| Formula | Symmetry | Case | measured | Theory | Remark | Result |
|---|---|---|---|---|---|---|
| CaScS2 | R-3m | - | - | AM05 | - | electronic DOS in a window of about ±0.4 eV centered on the Fermi energy 0.421 states/eV per atom |
| Li2S | P63/mmc | (11-20) surface, 5.8 Å film | - | HSE06@PBE | - | calculated Eg^dir 3.948 eV |
| PtAg3Zn4 | - | (110) surface slab, thickness ~8 Å, In replacing the outermost Ag atoms | - | GAM | - | WF 4.10 eV |
| CsCl-type CoSi | Pm-3m | - | - | OFR2 | - | electronic DOS in a window of about ±0.4 eV centered on the Fermi energy 0.598 states/eV per atom; spin polarisation of the electronic states near the Fermi level -56.13 %; maximum local spin moment 0.745 μB |
| Hg2SiS4 | I-42m, no. 121 | (101) surface plane, 10.1-Å-thick slab | - | PET-OMat-S (machine-learned potential) | - | E_surf 0.09 J/m² |
| TiTaB3 | Cmcm, no. 63 | (001) surface plane, 9.2-Å-thick slab | - | PBEsol | - | electronic DOS in a window of about ±0.2 eV centered on the Fermi energy 0.344 states/eV per atom |
| Y2SSe2 | Immm, no. 71 | (010) surface plane, 5.6-Å-thick slab | - | WC | - | electron affinity χ 4.01 eV |
| L21 Co2MnGa | - | substitutional Pd impurity at the Co site, 1-in-16 replacement | - | PBEsol | doubtful | electronic DOS in a window of about ±0.4 eV centered on the Fermi energy 0.642 states/eV per atom |
| MgYPt2Si2 | P-3m1, no. 164 | (11-20) surface plane, 4.2-Å-thick slab | - | r2SCAN | - | electronic DOS in a window of about ±0.2 eV centered on the Fermi energy 0.567 states/eV per atom |
| TiAl2 | Pmmn, no. 59 | (010) surface plane, 5.6-Å-thick slab | - | SG4 | - | electronic DOS in a window of about ±0.2 eV centered on the Fermi energy 0.970 states/eV per atom |
| MgNi3F8 | R-3m, no. 166 | - | - | r2SCAN+rVV10 | - | average volume per atom 11.0 Å³ per atom |
| SnS2 | I-42d | (110) surface, 8.1 Å film | SnS2 (P-3m1): electron affinity = 4.16 eV (single crystal, 300 K, slight surface contamination, possible band bending, XPS and IPES) | r2SCAN | - | electron affinity χ 4.75 eV |
| Pb4S3Se | Cmmm, no. 65 | neutral Se on the S site (site 2 of 2), supercell size: 32 atoms, reference: pure elements | - | rVV10 | doubtful: it includes the strain energy of another functional's geometry | energy of formation 0.29 eV |
| Y2NiGe6 | Pm, no. 6 | - | - | r2SCAN | - | electronic DOS in a window of about ±0.4 eV centered on the Fermi energy 0.254 states/eV per atom |
| Ca2Ga2Al5 | P4/mmm | neutral Ga-on-Al antisite (10-fold site), 36-atom cell, from the pure elements | - | r2SCAN | - | energy of formation -0.08 eV |
| PtGeSb | P21/c, no. 14 | (010) surface plane, 9.7-Å-thick slab | - | r2SCAN | - | E_surf 1.10 J/m² |
| ScHf4N4 | I4/m, no. 87 | (001) surface plane, 9.0-Å-thick slab | - | MS-B86bl | - | calculated Eg 0.00 eV |
| cubic potassium hexabromoiridate(IV) | - | (111) surface plane, 11.7-Å-thick slab | - | LDA | - | calculated Eg 0.00 eV |
| La5Cu2Bi | I4/mcm, no. 140 | substitutional Y impurity at the La site (12-fold site), 1-in-20 replacement | - | r2SCAN | - | a-axis length 8.414 Å; unit-cell parameter c 13.51 Å; ⟨dNN⟩ (dopant site, 12-fold coordination) 3.527 Å; relative variation of the volume per atom -0.527 % |
| Na2TiTeO6 | R-3, no. 148 | (11-20) surface plane, 8.1-Å-thick slab | - | HISS | - | electron affinity χ 4.06 eV |
| RbHgBr3 | C2/m, no. 12 | - | - | HSE06 | - | average volume per atom 39.3 Å³ per atom |
| TiNb2Pt | P42/mmc, no. 131 | neutral Nb on the Ti site, supercell size: 32 atoms | - | vdW-DF3-opt1 | - | electronic DOS in a window of about ±0.4 eV centered on the Fermi energy 0.939 states/eV per atom |
| Rb2KTlBr4 | P2/m, no. 10 | substitutional Te impurity at the Br site (next to 2 K, 3 Rb and 1 Tl), 1-in-16 replacement | - | optB88-vdW | - | calculated largest gap near EF 2.615 eV; calculated E_gap (HOMO-LUMO) 0.115 eV |
| NaCaClBr2 | Cmcm, no. 63 | (100) surface plane, 6.2-Å-thick slab | - | PBEsol | - | E_surf 0.34 J/m² |